Simulation summary

compound	symmetry	system	functional	remark	result
Ba$_2$N$_9$Zr$_6$	No. 2	(100)-oriented surface	r2SCAN	-	surface energy γ 0.5 J/m2
La$_2$O$_{12}$Rb$_3$V$_3$	No. 15	-	r2SCAN	-	mass density 4.40 g/cm^3; formation energy ΔE$_{cp}$ relative to the most competing phases 16 meV/atom; crystal binding energy relative to isolated atoms 5.84 eV/atom
GeHfZr$_2$	No. 86	(120)-oriented surface	r2SCAN	-	WF 3.7 eV
Ga$_3$LaNi	No. 65	(131)-oriented surface	RPBE	-	RPBE ΔE$_{ads}$(*H) -0.34 eV; adsorption energy of OH calculated with the RPBE functional -1.08 eV; ΔE_H* − ΔE_OH* from RPBE 0.74 eV
ScHfFe4	F-43m	-	r2SCAN	-	mass density 8.54 g/cm^3; formation energy ΔE$_{cp}$ relative to the most competing phases -4 meV/atom; crystal binding energy relative to isolated atoms 5.06 eV/atom; density of states at the Fermi energy 0.35 per eV per atom
Hg$_8$MoP$_{15}$	No. 8	-	r2SCAN+rVV10	-	max. atomic moment 1.23 Bohr magnetons; saturation magnetization 0.00 T; absolute spin polarisation at the Fermi level 0.00 %
HgO$_7$Zn$_6$	No. 146	-	r2SCAN	-	minimum principal strain per unit electric field along the polar axis -6.5 pC/N; maximum thickness-shear electromechanical coupling coefficient k² 16.6 %; maximum effective transverse piezoelectric coefficient e$_{31}$,f 1.29 C m⁻²; maximum piezoelectric energy-harvesting FOM (e$_{31}$,f)²/(ε_0ε_r) 13.9 GPa
kotulskite (PdTe)	No. 194	(20-21)-oriented surface	r2SCAN	-	surface energy γ 0.5 J/m2
Bi$_{22}$Cu$_8$GdO$_{48}$Y	No. 1	-	r2SCAN+U	-	shear modulus 31 GPa; tensile modulus 79 GPa
Al$_3$Au$_2$Si	No. 224	-	r2SCAN	-	calculated bandgap energy 0.0 eV
BeCdSn₂P₄(110) slab	I4̄, no. 82	-	r2SCAN	-	surface energy γ 0.8 J/m2
ordered Ba$_{0.25}$Ca$_{0.75}$O$_2$	No. 13	-	HSE06	-	calculated smallest direct gap 4.19 eV; calculated E$_g$^SOC 4.20 eV
AsIrTe	No. 198	-	G₀W₀@r2SCAN (with r2SCAN's spin-orbit coupling added)	-	calculated minimum direct band gap (G0W0+SOC) 1.85 eV; calculated G0W0+SOC direct–fundamental gap difference 0.62 eV
Ba$_2$Ge$_2$Ni	No. 57	-	r2SCAN	-	max. atomic moment 0.28 Bohr magnetons; saturation magnetization 0.00 T; absolute spin polarisation at the Fermi level 0.00 %; energy gain of the FM state over the most stable alternative spin configuration -7 meV per magnetic atom
O$_4$TeTi	No. 62	-	r2SCAN+D4	-	net spin moment 0.0 μB/atom
CuLi$_4$MgPd$_4$	No. 65	(010)-oriented surface, sites: 2	RPA, on RPBE's structures	relaxed again to a volume 9% larger than its try's	H adsorption energy (RPA) -0.32 eV; CO adsorption energy E$_{ads}$ calculated within the random-phase approximation (RPA) -0.29 eV; E$_{ads}$(H) − E$_{ads}$(CO) (RPA) -0.03 eV
BaCuLiSiTe$_4$	No. 82	-	HSE06	-	net spin moment 0.0 μB/atom
O$_3$Sr$_2$Zn	No. 71	element: O, temperature: 1200, vacancies: 2	PET-MAD corrected by r2SCAN+U, by classical dynamics	from simulated cells that differ widely	log10 of the O tracer diffusion coefficient (or its upper bound) at 1200 K with 2% O vacancies, from MD with a DFT-corrected potential -6.93 cm²/s; log σ$_{ion}$ (or upper bound) for O at T = 1200 K and 2% O-site vacancy concentration -1.58 log₁₀ of S/cm; activation energy for O diffusion with 2% O vacancies from MD with a DFT-corrected potential 1.45 eV
TlUVO6	P21/c	-	r2SCAN	-	mass density 6.67 g/cm^3; formation energy ΔE$_{cp}$ relative to the most competing phases -57 meV/atom; crystal binding energy relative to isolated atoms 5.92 eV/atom
Ba$_3$N$_{28}$Si$_{16}$Y$_2$Zr$_2$	No. 156	-	r2SCAN	-	formation energy per atom -1.4 eV/atom
BiIO$_5$Te$_2$	No. 38	-	r2SCANh	-	net spin moment 0.0 μB/atom
BCo$_8$Ir$_{10}$Mn$_2$	No. 187	-	r2SCAN	-	B$_0$ 248 GPa
CuHf$_2$O$_{32}$Sc$_5$Ta$_8$	No. 3	(21-2)-oriented surface	r2SCAN	-	semilocal ionisation potential IP = E$_{vac}$ − E$_V$ 4.79 eV; E$_{vac}$ − E$_{CBM}$ (semilocal DFT) 3.23 eV
AgIn$_3$Zr$_5$	No. 193	(11-22)-oriented surface	r2SCAN	-	WF 4.0 eV
C$_4$N$_8$SnY$_2$	No. 11	-	HSE06	-	calculated bandgap energy 2.1 eV
Mg$_7$N$_{16}$SrZn$_{16}$	No. 164	-	r2SCANh	-	mass density 5.66 g/cm^3; formation energy ΔE$_{cp}$ relative to the most competing phases 58 meV/atom
CuMg$_2$ScSe$_4$	No. 8	-	r2SCAN	-	net spin moment 0.0 μB/atom
B$_4$C$_7$Re$_2$W$_7$	No. 25	-	r2SCAN	-	mass density 14.81 g/cm^3; formation energy ΔE$_{cp}$ relative to the most competing phases 32 meV/atom; crystal binding energy relative to isolated atoms 7.68 eV/atom; density of states at the Fermi energy 0.18 per eV per atom
NiAs-type MgSe	P63/mmc	-	r2SCAN	-	mean atomic volume 21 Å³/atom
AgKLiS$_4$Sb	No. 82	(100)-oriented surface	r2SCAN+rVV10	-	surface energy γ 0.4 J/m2
Mo$_3$Sb	No. 129	-	r2SCAN	-	calculated bandgap energy 0.0 eV
Hf$_7$Li$_8$N$_{12}$	No. 12	-	LDA	-	shear modulus 139 GPa; tensile modulus 328 GPa